DFT results

1. LaZnAl [Imm2], (100) surface, 4.6 Å film: DFT-PBEsol work function 3.56 eV
2. Pt₂Te [P6₃/mmc], (0001) face, 4.3 Å film: DFT-PBEsol work function 5.14 eV
3. Hg2As3Br [C2/c], (010) surface, 9.3 Å film: DFT-PBEsol work function 5.24 eV
4. Sc₂FeAg [P4/mmm], (110) face, 8.8 Å film: DFT-PBEsol (remark: doubtful) work function 3.84 eV
5. Sc₂ZrZn [P4/mmm], (110) face, 4.5 Å film: DFT-PBEsol work function 3.55 eV
6. BaNbRhAs2 [I-4m2], (100) surface, 12.2 Å film: DFT-HSE06 work function 3.97 eV
7. BaPd₂Sb₂, (100) slab, about 7 Å thick, with Cu for the outermost Pd: optB88-vdW work function 3.89 eV
8. Ti₆Co₇ [R-3m], (10-11) face, 8.1 Å film: DFT-PBEsol work function 3.99 eV
9. TaNiSi [R-3m], (11-20) face, 5.8 Å film: DFT-r2SCAN work function 4.37 eV
10. MgGa [Cmcm], (110) face, 11.0 Å film: DFT-r2SCAN work function 3.44 eV
11. Lu₂BiO₂ [I4/mmm], (101) face, 10.9 Å film: HSEsol (remark: doubtful) work function 2.58 eV
12. ordered PtS₁.₅Se₀.₅, Cl_S defect (site 3 of 3) in a sheet, 1 in 18: DFT-r2SCAN (remark: doubtful) work function 5.01 eV
13. La3Co2Ga3 [C2/m], (010) surface, 10.9 Å film: DFT-HSE06 work function 3.33 eV
14. V₁₁Pt [Immm], (001) face, 12.4 Å film: DFT-HSE06 work function 4.85 eV
15. MnFe₅Ni₆ [C2/m], (100) face, 18.2 Å film: GAM work function 4.62 eV
16. Cu₇GaSi₂ [I4/mmm], (100) face, 7.9 Å film: DFT-PBEsol work function 4.70 eV